First-principles data

[HSE06] monoclinic HfO₂, oxygen–niobium defect pair (Oᵢ–Nb_Hf), charge 0, spin 1/2, about C1 symmetry, nucleus: Hf with 8 O at 2.04 to 2.36 Å, 2.18 Å from the atom with the most spin (remark: this charge is never the stable one): integrated spin magnetization in the atom's Voronoi volume = -0.013 electrons, local s-channel spin population (PAW-sphere projection) = -0.001 electrons, p contribution to the site's PAW-sphere spin magnetisation = -0.001 electrons, integrated d spin density inside the atomic PAW sphere = -0.012 electrons
[HSE06] diamond cubic Si (space group Fd-3m), Sb on Si's site next to Te on Si's site, charge 0, spin 1/2, about C3v symmetry, nucleus: Si with 4 Si at 2.36 Å, 4.46 Å from the atom with the most spin, mean of 3 alike (remark: the cell is far too small for this state): integrated spin magnetization in the atom's Voronoi volume = 0.002 electrons, local s-channel spin population (PAW-sphere projection) = 0.002 electrons
[r2SCAN on HSE06 geometries] 4H-SiC (space group P63mc), P on Si's site next to Sc on Si's site, 4H polytype, charge +1, spin 1/2, on the quasi-cubic site of Si and the quasi-cubic site of Si, about C1 symmetry, nucleus: Si with 4 C at 1.87 to 1.88 Å, 1.87 Å from the atom with the most spin: integrated spin magnetization in the atom's Voronoi volume = -0.001 electrons